an O vacancy near the interface of amorphous Al2O3 on amorphous SiO2 (3.7 Å into the amorphous Al2O3 from interface 1, at a site bonded to 3 Al) was studied in DFT-HSE06 (remark: one site in one model; a metastable level; this method missed its lab check), where its +1/0 trap level above the valence band edge of amorphous Al2O3 equals 2.57 eV, its E_CBM(a-Al2O3) − ε(+1/0) equals 2.87 eV, its +1/0 trap level above the valence band edge of amorphous SiO2 equals 3.08 eV and its E_CBM(a-SiO2) − ε(+1/0) equals 4.39 eV.